Calculated properties

* Ag4PbMg7Ga4Se16 (P-4), anion: Se: HSEsol energy change on hydrolysis to give H$_{2}$Se -0.22 eV per H₂O
* Ti3W4C7 (R3): r2SCAN incompressibility 328 GPa
* Ag3Sn5P6 (I-42m), (211) surface: r2SCAN (remark: may be polar) γ$_{surf}$ 0.63 J/m^2
* ZrAl$_{4}$C$_{4}$ (P$\bar{3}$m1, No. 164): HSE06 formation energy from the elements -0.35 eV/atom